Calculated properties

At the DFT (r2SCAN) level, the GeSeS(010) surface [C2, no. 5] shows a surface formation energy of 0.19 J m⁻².
At the DFT-PBEsol level, TaNbRe [I4mm, no. 107] shows a 300 K resistivity of 8-nm-wide square nanowires calculated with spin-orbit interaction of 17.5 μΩ cm.
According to hybrid DFT (HSE06), TiGeO4 [I-4m2] (temperature: 300) has a lattice thermal conductivity along the c axis at 300 K (BTE, HSE06) of 17.59 W m⁻¹ K⁻¹.
At the G₀W₀@r²SCAN level, Fe₂Co [Cmcm, no. 63] (start: r²SCAN) shows a hot-electron lifetime at 2 eV (G0W0) of 7.1 fs, an electron inelastic mean free path λ at 2 eV in the G0W0 approximation of 1.9 nm, an inelastic lifetime τ of 2 eV holes in the G0W0 approximation of 11.6 fs, a hole IMFP at 2 eV (G0W0) of 1.9 nm, an electron inelastic mean free path λ at 5 eV in the G0W0 approximation of 1.1 nm and a single-shot GW IMFP of majority-spin electrons divided by that of minority-spin electrons at 2 eV of 18.8.
According to r²SCAN+rVV10, ZrRuZnSn [F4̄3m, no. 216] has a V/N of 17.0 Å³/atom.
According to r²SCAN+rVV10, the (11-22) surface of ZnIn [P63/mmc] has a work function of 4.11 eV.
At the r²SCAN+U level, V₂Si₄O₁₁ [P1, no. 1] (temperature: 300) (remark: without scattering by spins) shows a maximum directional κ_L at 300 K from the r2SCAN+U phonon Boltzmann transport equation of 12.62 W m⁻¹ K⁻¹, a r2SCAN+U BTE mean phonon thermal conductivity at 300 K neglecting phonon-isotope scattering of 9.45 W m⁻¹ K⁻¹, a r2SCAN+U phonon thermal conductivity in the a direction at 300 K from Boltzmann transport theory of 12.61 W m⁻¹ K⁻¹, a κ_lat,b (300 K, BTE, r²SCAN+U) of 11.12 W m⁻¹ K⁻¹ and a phonon thermal conductivity in the c direction at 300 K from the BTE with r2SCAN+U force constants of 5.44 W m⁻¹ K⁻¹.
At the DFT (r2SCAN) level, the (110) surface of Na2BaO [P4/nmm] shows a work function of 2.19 eV.
At the hybrid DFT (HSE06) level, YMg₅Al₉C₁₀ [P1, no. 1] shows a V/N of 11.8 Å³/atom.
According to r²SCAN, for one domain at 0 K, KSiAsTe [Pca2₁, no. 29] has a magnitude of the longitudinal piezoelectric coefficient d_33 along c of 1.7 pC/N.
At the DFT (r2SCAN) level, the Sc₂PdGa₈(112) surface [P4/mmm, no. 123] shows a work function of 4.30 eV.
At the r²SCAN+U level, CuZnTiO4 [Imma] shows a highest magnetic moment on any atom of 0.70 μ_B, a spontaneous magnetization of 0.00 T and an energetic preference for ferromagnetism over the lowest-lying alternative ordering of -1 meV per magnetic atom.